DFT results

Task: estimate the HSE06 (partly with r²SCAN force constants) + T-matrix and Boltzmann transport result for a substitutional B impurity at the O site in wurtzite ZnO (orientationally averaged, 1×10²⁰ cm⁻³ defects in the +3 charge state, B displaced on relaxation into an interstitial–vacancy-like pair, without phonon–carrier scattering) (remark: the same calculation in r2SCAN missed its lab check on dopants that give free carriers; the defect's scattering is probably a little low; from a small supercell, whose images affect the defect strongly; the force constants are rough).
Answer: lattice thermal conductivity κL at 200 K 26.9 W/(m K), lattice thermal conductivity κL at 400 K 16.3 W/(m K) and lattice thermal conductivity κL at 600 K 11.9 W/(m K)

Q: What does r2SCAN give for an O vacancy with added NH near the interface of orthorhombic Hf0.5Zr0.5O2(100) on amorphous Al2O3 (0.0 Å into the amorphous Al2O3 from interface 1) (remark: one site in one model; the passivant doesn't stay bonded at the defect; the same calculation in HSE06 missed its lab check)?
A: The (+2/0) charge transition level above the VBM of orthorhombic Hf0.5Zr0.5O2 is 1.13 eV.

Q: What does rev-vdW-DF2 give for Rh in place of one Cu atom in the top plane of the Cu(111) surface (remark: this method missed its lab check on pure metals)?
A: The substitution energy of Rh for Cu relative to bulk Rh and bulk Cu is 0.20 eV and the energy of segregation from the corresponding site 4.1 Å deep to this site (negative if favorable) is 0.27 eV.

Q: What does optB88-vdW//rev-vdW-DF2 give for HI(ads) → H(ads) + I(ads) on Ru(0001) at 11.8 nm⁻² F precoverage (lateral cell area: 1.02 nm²) (remark: not checked against measurements)?
A: The reaction energy E_rxn, non-interacting separate adsorbates is -0.73 eV.

Q: What does rev-vdW-DF2 give for the reaction Ir(C2H4)2(acac)* → Ir(C2H4)2* + acac* on Ir(111) precovered with 5.0 C2H5 per nm² (1.61 nm² cell, acac: acetylacetonate) (remark: this method missed its lab check on clean surfaces' barriers; the barrier may be too high, as the path starts above the reactants' lowest state; DFT didn't follow the whole path)?
A: The energy barrier for the surface reaction from the adsorbed initial state is 2.82 eV and the ETS − E(gas-phase reactant) is 2.04 eV.

Task: estimate the PBEsol on HSE06 geometries result for a substitutional Mg impurity at the Si site neighboring a substitutional Be impurity at the Si site in 4H-SiC (4H polytype, charge 0, spin 1, on the hexagonal site of Si and the hexagonal site of Si, about C1 symmetry, nucleus: C with 1 Be at 1.79 Å, 2 Si at 1.85 to 1.86 Å and 1 Mg at 2.14 Å, 3.58 Å from the atom with the most spin) (remark: may be spin-contaminated).
Answer: ¹³C Fermi contact term a -0.73 MHz, b(¹³C) (where A∥ = a + 2b) 0.85 MHz and spin density integrated over the atom's Voronoi cell 0.046 electrons

Task: estimate the RPBE result for diffusion of the substitutional Mo–V_Al complex along the [1-10]-axis Σ3 (111) symmetric tilt grain boundary of IrAl (CsCl type) (remark: not checked against measurements; not relaxed in its magnetic state).
Answer: segregation energy relative to the same defect in bulk IrAl (negative = favourable) -0.72 eV

Task: estimate the RPBE result for L1₂ Al3Sc Σ3 (112)[1-10] symmetric tilt grain boundary with Mn replacing Sc (with 0.61 solute atoms per square nanometre) (remark: not checked against measurements).
Answer: lowest segregation energy relative to the same kind of site in bulk Al3Sc (negative if bound) -0.80 eV

Q: What does DD-PBE0 on HSE06 geometries give for a Ga monovacancy neighboring a substitutional Sn impurity at the Ga site in monoclinic Ga2O3 (charge -1, spin 1/2, on the Ga site with 4 O at a mean 1.84 Å and the Ga site with 4 O at a mean 1.84 Å, about Cs symmetry, nucleus: Ga with 6 O at 1.93 to 2.11 Å, 1.99 Å from the atom with the most spin, mean of 2 alike) (remark: this charge is never the stable one)?
A: The ⁶⁹Ga quadrupole coupling constant is 10.6 MHz and the spin density integrated over the atom's Voronoi cell is -0.007 electrons.

Q: What does rev-vdW-DF2 give for an ordered monolayer of the amine C10H6F17N (R-NH2 → RNH2*, R = 1H,1H,2H,2H-perfluorodecyl) on pristine RuAl(110) (2.66 molecules/nm², 1 per cell) (remark: this kind of calculation missed its lab check; r2SCAN+rVV10's magnetism here may be an artefact; such changes were mostly too negative)?
A: The work-function modification Δϕ due to the coating is -1.06 eV.

Q: What does rev-vdW-DF2 give for the band of the Si-O stretch of OH bonded to Hf and Si (one mode per cell) at the reacting site after the step (O)2HfCl2* + H2O → (O)2HfCl(OH)* + HCl (earlier: HfCl4 binds at O-H and loses Cl as HCl, then the grafted group loses Cl as HCl to another O-H) on OH-terminated amorphous SiO2 (4.1 OH nm⁻²) (A_cell = 1.5 nm²) (remark: one small patch, and a learned potential made the glass; the product may have lower forms)?
A: The ⟨d⟩ of the stretching bonds is 1.692 Å.

Q: What does r2SCAN give for wurtzite AlN with Mg on 8.33% of the cation sites and Zr on 8.33% of the cation sites ((0001) film at 0% biaxial strain, one quasi-random Al40Mg4Zr4N48 cell, uniform polarization reversal through the layered hexagonal structure) (remark: the same calculation in r2SCAN+rVV10 missed its lab check; real films switch at far lower fields)?
A: The ideal coercive field from the steepest point of the switching energy profile, forward is 29.5 MV/cm and the intrinsic switching field from the maximum slope of the energy path, backward is 28.8 MV/cm.

Task: estimate the r²SCAN ΔSCF on r²SCAN+rVV10 geometries result for a C atom (bonded to 3 F and C; C-F 1.35 to 1.36 Å, C-C 1.49 Å) of intact adsorbed hexafluoroacetylacetone (enol) on fully NH-covered TiN(111), with NH on the N sites that continue the bulk lattice (surface coverage 1.08 nm⁻²) (remark: its lab check passed, but had no case like this; an idealized termination; a bond of the surface opens).
Answer: binding energy of the C 1s photoemission line (zero at the Fermi level, calibrated using one measured line) 292.11 eV

Task: estimate the PBEsol result for ZrO2 in the antipolar orthorhombic Pbca structure with a non-compensated O vacancy content of 3.12% (per O site) (coherent with the polar phase's (001) plane at +2% biaxial strain, in its own energetically preferred orientation, Zr32O62 simulation cell) (remark: not checked against measurements).
Answer: energy above the polar Pca2_1 film -16.1 meV per formula unit

Q: What does r²SCAN+rVV10 give for the reaction H* + H* → H2(g) (recombinative desorption) at two neighbouring top atoms (In-H and In-H) on H-covered InN(0001) (H on three top atoms in four, 1.30 nm² cell) (remark: not checked against measurements)?
A: The net reaction energy to the desorbed, separated products is 0.79 eV.

Task: estimate the PW6B95-D3(BJ)//ωB97X-D3(BJ) result for the protonolysis reaction Co(CH2CHCH2)(CO)3 + (CH3)3CNH2 → Co((CH3)3CNH)(CO)3 + CH3CHCH2 in the gas phase (remark: the same calculation in ωB97M-V missed its lab check on transition metals' reaction enthalpies; a ground state's spin is unsure).
Answer: H(products) − H(reactants) at 298 K 49.7 kJ mol⁻¹